DFT results

[PET-OMat-S (machine-learned potential)] hafnon (hafnium silicate), antimony at the silicon position, 1-in-8 replacement: substitutional energy = 7.13 eV
[PBE] orthorhombic Mg2CdZnO4 (magnesium cadmium zinc oxide) (Pmm2) (remark: doubtful: it includes the strain energy of another functional's geometry): mixing energy relative to Mg3ZnO4 and Cd3ZnO4 in the Pmmm structure = 51.17 meV per atom
[BLYP] orthorhombic CoAuSi2 (cobalt gold silicide) (Pmn21), (010) surface, film thickness 11.0 Å: vacuum work function = 4.49 eV
[r2SCAN] monoclinic NiFe intermetallic (C2), (100) surface, film thickness 4.0 Å: DOS within ~0.2 eV of EF = 0.685 states/eV per atom, DOS spin polarization near EF = -64.16 %, largest local spin magnetic moment μ_spin = 3.109 μB
[AM05] orthorhombic SnPb2Se2Te(010) surface (Imm2), film thickness 9.3 Å: ionization energy = 4.22 eV
[PBEsol] rutile vanadium dioxide(100) surface, film thickness 6.8 Å: DOS within ~0.2 eV of EF = 0.428 states/eV per atom, DOS spin polarization near EF = 74.49 %, largest local spin magnetic moment μ_spin = 1.126 μB
[vdW-DF-cx] orthorhombic Zr2HfCN2(001) surface (Immm), film thickness 19.6 Å (remark: doubtful: it includes the strain energy of another functional's geometry): γ_surf = 2.82 J/m2
[PBE] rhombohedral Ga2NP(11-20) surface (R3m), film thickness 7.1 Å: γ_surf = 0.44 J/m2
[r2SCAN] orthorhombic TiMoSi2 (titanium molybdenum silicide) (Pmn21), neutral silicon-on-titanium antisite defect, 32-atom simulation cell, with respect to the elemental phases (remark: doubtful: it includes the strain energy of another functional's geometry): formation enthalpy = 4.02 eV
[PBE+D3(BJ)] rhombohedral TaVMo2O11 (tantalum vanadium molybdenum oxide) (R3m): calculated Eg = 1.32 eV
[r2SCAN] trigonal cobalt(II) selenide (P-3m1), iron at the cobalt position, 1-in-18 replacement (remark: doubtful): DOS within ~0.4 eV of EF = 0.776 states/eV per atom
[SevenNet-l3i5 (machine-learned potential)] rhombohedral Sb2Se3 (R-3m), neutral Sb-on-Se antisite (6-fold site), 35-atom cell, Se-rich (remark: doubtful: it includes the strain energy of another functional's geometry): formation enthalpy = 1.85 eV
[PBEsol] tetragonal Th4AsP3Te4 (I-42m): calculated Eg = 0.00 eV
[PBE] orthorhombic dicalcium stannide (Pnma), strontium at the calcium position (4-fold site), 1-in-16 replacement: calculated gap between the highest occupied and lowest unoccupied levels = 0.000 eV
[PBE+D3(BJ)] trigonal Mo2SSe3 (P3m1), neutral vacancy on the sulfur sublattice, 24-atom simulation cell, with respect to the elemental phases: formation enthalpy = 3.59 eV
[PBEsol] MgCd2ZnO4 (Pmmm): DOS within ~0.4 eV of EF = 0.022 states/eV per atom, maximum phonon frequency at Γ (simulation cell) = 513.2 cm⁻¹
[r²SCAN+rVV10] L10 NiPd(110) surface, film thickness 9.4 Å: DOS within ~0.2 eV of EF = 1.148 states/eV per atom, DOS spin polarization near EF = -77.47 %, largest local spin magnetic moment μ_spin = 1.071 μB
[rigid-ion Morse (force field)] trigonal Sn2ZrSrBa2O9 (P3m1): average volume per atom = 14.1 Å3/atom
[PBE] rutile-type silica(110) surface, film thickness 5.9 Å: ionization energy = 7.98 eV; vs lab value: SiO2 (amorphous): ionisation energy = 9.4 eV
[revPBE] rhombohedral PdAu intermetallic (R-3m), cadmium at the gold position, in-plane biaxial strain of +0.8%, (0001) orientation (pseudocubic {111}), 1-in-16 substitution (remark: doubtful: it includes the strain energy of another functional's geometry): substitutional energy = -0.93 eV
[PBEsol] GeBiSbTe4, hafnium at the antimony position in a sheet, 1-in-4 replacement: substitutional energy = -0.94 eV
[LAK] trigonal InGaSb2 (indium gallium antimonide) (P3m1) (remark: doubtful: it includes the strain energy of another functional's geometry): enthalpy of formation = -0.25 eV atom⁻¹
[WC] monoclinic NiCr2Te4 (nickel chromium telluride) (C2/m): DOS at the Fermi level = 0.646 states/eV per atom, DOS spin polarization near EF = 7.70 %, largest local spin magnetic moment μ_spin = 3.218 μB
[MACE-MPA-0 (machine-learned potential)] Zr6CoAlGa (P-6): shear sound speed (polycrystalline) = 2.639 km/s, ΘD (elastic) = 324.6 K
[PBEsol] monoclinic scandium oxide(100) surface (C2/m), film thickness 16.9 Å: γ_surf = 1.06 J/m2
[LDA] WNbSi4, (001) film, about 12 Å thick, with As for the outermost Si: DOS within ~0.2 eV of EF = 0.460 states/eV per atom
[r2SCAN] W3MoSi8 (P2/m), neutral C interstitial, 24-atom cell: DOS within ~0.4 eV of EF = 0.133 states/eV per atom
[SCAN] cubic magnesium silicide(110) surface, film thickness 4.5 Å: ionization energy = 3.87 eV
[r2SCAN] tetragonal Hf2CN (P4/mmm), neutral nitrogen-on-carbon antisite defect, calculated in a cell of 32 atoms: average outward displacement of the defect's nearest neighbors = 0.025 Å, maximum atomic displacement in the host lattice = 0.032 Å
[PBE+D3(BJ)] trigonal ZnCdSeTe(11-20) surface (P3m1), film thickness 4.3 Å: conduction band minimum below the vacuum level = 3.13 eV
[PBE] rhombohedral Ba2ScTaS6 (barium scandium tantalum sulfide) (R-3), (11-20) surface, film thickness 10.6 Å: average distance from each atom to its closest neighbor = 2.535 Å, vertical distance between the film's topmost and bottommost nuclei = 9.900 Å, shortest interatomic distance d_min = 2.286 Å
[PBE] α-tin (Fd-3m): DOS within ~0.4 eV of EF = 0.106 states/eV per atom